Simulation summary

With r2SCAN meta-GGA, we obtain for monoclinic Si<sub>4</sub>O<sub>7</sub>S<sub>2</sub> [C2/c] a shear modulus of 28 GPa and a Young's modulus of 63 GPa. Calculations on orthorhombic MoTeSe [Pnnm] with HSE06 hybrid DFT yield a calculated band gap of 1.44 eV. Calculations on triclinic GdSn<sub>3</sub>V<sub>7</sub>WO<sub>28</sub> [P1] with r2SCAN meta-GGA (remark: the magnetic order is undecided) yield a net magnetic moment of 0.17 μB per atom. With r2SCAN meta-GGA, we obtain for hexagonal Ta<sub>4</sub>GaC<sub>3</sub> [P6<sub>3</sub>/mmc] a density of 13.58 g/cm³, an energy above competing phases of -8 meV/atom, a cohesive energy of 7.85 eV/atom and a states at Fermi level of 0.30 per eV per atom. With r2SCAN meta-GGA, we obtain for monoclinic Li<sub>31</sub>MnO<sub>8</sub>SeCl<sub>15</sub> [Pm] a formation energy of -1.97 eV per atom. With DFT (PBEsol), we obtain for an orthorhombic Ni<sub>4</sub>B<sub>3</sub>(001) slab [Pnma] (spin-restricted) a surface energy of 2.68 J/m². With r2SCAN meta-GGA, we obtain for AgPd7O12 [P2/m] a net magnetic moment of 0.01 μB per atom. Calculations on triclinic Si<sub>15</sub>As<sub>16</sub>P<sub>2</sub>S<sub>15</sub> [P1] with rev-vdW-DF2 yield a volume of 22.8 Å³ per atom. With rev-vdW-DF2, we obtain for trigonal Mg<sub>6</sub>Zn<sub>4</sub>In<sub>3</sub>Te<sub>14</sub> [P-3m1] a formation energy of -0.54 eV per atom. With r2SCAN meta-GGA, we obtain for tetragonal RbMnCoAs<sub>2</sub> [I-4m2] a volume of 22.7 Å³ per atom. Calculations on CsGaC9Te2 [P21/c] with r2SCAN+rVV10 yield a net magnetic moment of 0.00 μB per atom. With r2SCAN meta-GGA, we obtain for monoclinic Bi<sub>4</sub>V<sub>2</sub>O<sub>11</sub> [P2<sub>1</sub>/c] a depth of the self-trapped electron's level of 1.25 eV and an electron self-trapping energy of 0.47 eV. Calculations on the (11-21) surface of LuCuZn2O4 [P-3m1] with r2SCAN meta-GGA yield a surface energy of 1.21 J/m². Calculations on monoclinic CuMg<sub>4</sub>O<sub>5</sub> [P2<sub>1</sub>/m] with r2SCAN+U yield a shear modulus of 111 GPa and a Young's modulus of 269 GPa. With r2SCAN+U, we obtain for monoclinic CoTi<sub>2</sub>O<sub>2</sub>(PO<sub>4</sub>)<sub>2</sub> [P2<sub>1</sub>/c] a formation energy of -2.72 eV per atom. Calculations on a triclinic Rb<sub>3</sub>LiHf<sub>11</sub>Te<sub>24</sub>(001) slab [P-1] with r2SCAN+rVV10 yield an ionization potential of 5.07 eV. Calculations on rhombohedral Pa<sub>2</sub>Ni<sub>9</sub>P [R3m] with r2SCAN meta-GGA yield a volume of 13.0 Å³ per atom. With r2SCAN+rVV10, we obtain for orthorhombic LiSiON [Pca2<sub>1</sub>] a formation energy of -2.08 eV per atom. With r2SCAN meta-GGA, we obtain for tetragonal PtZn [I4<sub>1</sub>/amd] a formation energy of -0.45 eV per atom. With r2SCAN meta-GGA, we obtain for an orthorhombic Ta<sub>3</sub>Co<sub>3</sub>GaSiAs(100) slab [C222] (spin-restricted) a surface energy of 2.86 J/m². With r2SCAN meta-GGA, we obtain for hexagonal Re<sub>2</sub>BC [P-6m2] a shear modulus of 287 GPa and a Young's modulus of 696 GPa. Calculations on a hexagonal Hf<sub>3</sub>Ta<sub>2</sub>Si<sub>3</sub>B(11-20) slab [P6<sub>3</sub>/mcm] with r2SCAN meta-GGA yield a work function of 4.33 eV. Calculations on orthorhombic Mg<sub>2</sub>HfS<sub>4</sub> [Cmmm] with r2SCAN+rVV10 yield a density of 4.23 g/cm³, an energy above competing phases of 17 meV/atom and a cohesive energy of 4.96 eV/atom. With PET-OMATPES, in a cluster expansion on structures that the potential relaxed and DFT didn't, we obtain for orthorhombic Ca<sub>2</sub>NiSi<sub>3</sub> [Fddd] (pair: Ni Si) an ordering energy by a learned potential's cluster expansion of 100 meV per atom.